First-principles data

At the r²SCAN+SOC level, Al₃VC₂P₂ (P3̄m1, no. 164) shows a density of states within about 0.4 eV of the Fermi energy of 0.326 states/eV per atom.
According to SG4, ZnIrBr₆ (R3̄, no. 148) has a density of states within about 0.4 eV of the Fermi energy of 0.568 states/eV per atom.
According to DFT (PBEsol), AgBiSb₂Te₄ (Cmmm, no. 65) has a density of states within about 0.4 eV of the Fermi energy of 0.436 states/eV per atom.
According to r2SCAN meta-GGA, TiV₃Mn₄ (C2/m, no. 12) (remark: doubtful) has a density of states within about 0.4 eV of the Fermi energy of 0.409 states/eV per atom, an electron spin polarization in an energy window around EF of -41.35 % and a max. atomic spin moment ms of 1.344 μB.
According to DFT (PBEsol), CrPt₄ (P1̄, no. 2) (-2.4% (100) biaxial strain) has a density of states within about 0.4 eV of the Fermi energy of 1.170 states/eV per atom, a max. atomic spin moment ms of 2.043 μB, an elastic strain energy of 20.94 meV/atom and a half-trace of the in-plane stress tensor (compression negative) of -9.891 GPa.
At the MGGAC level, TiMo3Se6Te2 (Imm2) (+2.25% biaxial strain in the (010) plane) shows a density of states within about 0.4 eV of the Fermi energy of 0.391 states/eV per atom.
According to DFT (PBEsol), Fe2Ru9Cu (P4/mmm) has a density of states within about 0.4 eV of the Fermi energy of 1.166 states/eV per atom, an electron spin polarization in an energy window around EF of -4.66 % and a max. atomic spin moment ms of 0.942 μB.
At the GFN1-xTB (tight binding) level, Ge8SiC7 (P3m1) (at 0.5 GPa) shows a density of states within about 0.4 eV of the Fermi energy of 0.249 states/eV per atom.
At the r2SCAN meta-GGA level, ordered In₂.₅Al₀.₅N₂Sb (P3m1, no. 156) shows a density of states within about 0.4 eV of the Fermi energy of 0.222 states/eV per atom.
At the r2SCAN meta-GGA level, Nb2CoAl4 (Cm) (spins alternating (010) planes) shows a density of states within about 0.4 eV of the Fermi energy of 0.409 states/eV per atom, a max. atomic spin moment ms of 1.411 μB and an energy difference ΔE relative to the calculation started from ferromagnetic (FM) order of -9.26 meV per Co atom.
According to LAK, AgCu₃Al₈ (C222, no. 21) (remark: doubtful) has a density of states within about 0.4 eV of the Fermi energy of 0.294 states/eV per atom.
At the DFT (PBEsol) level, VPb2 (Fddd) (on the lattice of TaPb2) shows a density of states within about 0.4 eV of the Fermi energy of 0.909 states/eV per atom, an electron spin polarization in an energy window around EF of 2.99 % and a max. atomic spin moment ms of 0.115 μB.
According to rev-vdW-DF2, ordered Ge₀.₂₅Sn₀.₇₅S₁.₂₅Te₀.₇₅ (P3m1, no. 156) has a density of states within about 0.4 eV of the Fermi energy of 0.440 states/eV per atom.
At the DFT (PBEsol) level, InSbTe2 (Imma) (remark: doubtful: the average over energy may be far from the value at the Fermi level itself, and can even change the other way) shows a density of states within about 0.4 eV of the Fermi energy of 0.381 states/eV per atom.
At the BLYP level, MnRh₂In₄ (P4/mmm, no. 123) shows a density of states within about 0.4 eV of the Fermi energy of 0.549 states/eV per atom and a max. atomic spin moment ms of 3.183 μB.
At the r2SCAN meta-GGA level, ordered Cu₂Zn₀.₅Cd₀.₅AlTe₄ (Amm2, no. 38) shows a density of states within about 0.4 eV of the Fermi energy of 0.467 states/eV per atom.
At the MS2 level, TiN (P-6m2) shows a density of states within about 0.4 eV of the Fermi energy of 0.478 states/eV per atom, an electron spin polarization in an energy window around EF of 34.07 % and a max. atomic spin moment ms of 0.567 μB.
According to r2SCAN meta-GGA, RuCo₃NiAg₃ (P1, no. 1) (P1-type order, 47% pairs of dissimilar atoms) has a density of states within about 0.4 eV of the Fermi energy of 0.763 states/eV per atom, an electron spin polarization in an energy window around EF of -56.51 % and a max. atomic spin moment ms of 2.081 μB.
At the r2SCAN meta-GGA level, ordered Zr₁.₅Hf₀.₅AlC (P3̄m1, no. 164) shows a density of states within about 0.4 eV of the Fermi energy of 0.339 states/eV per atom.
At the r2SCAN meta-GGA level, Mg₃Cu₂Cd₂P₄ (P3̄m1, no. 164) (keeping the Mg₃Cu₂Zn₂P₄ lattice) shows a density of states within about 0.4 eV of the Fermi energy of 0.064 states/eV per atom.
At the DFT (PBEsol) level, Ca₃FeRuO₈ (R3m, no. 160) shows a density of states within about 0.4 eV of the Fermi energy of 0.567 states/eV per atom, an electron spin polarization in an energy window around EF of 34.10 % and a max. atomic spin moment ms of 2.391 μB.
At the HSE06 hybrid DFT level, ScPtCo₂ (P4/mmm, no. 123) (parallel (FM) spin order) (remark: doubtful: the cells may be in different spin or electronic states, so their differences needn't come from the stated change) shows a density of states within about 0.4 eV of the Fermi energy of 0.146 states/eV per atom and an electron spin polarization in an energy window around EF of 0.72 %.
According to vdW-DF-C09, BaAg2CuF8 (I-4) (remark: doubtful: the run may have ended in a false, metastable or unconverged electronic or spin state) has a density of states within about 0.4 eV of the Fermi energy of 0.372 states/eV per atom and a max. atomic spin moment ms of 0.000 μB.
At the r2SCAN meta-GGA level, Co2Al5 (P63/mmc) (+1.6% biaxial strain in the (11-20) plane) shows a density of states within about 0.4 eV of the Fermi energy of 0.259 states/eV per atom, an elastic strain energy of 5.880 meV/atom and a half-trace of the in-plane stress tensor (compression negative) of 4.259 GPa.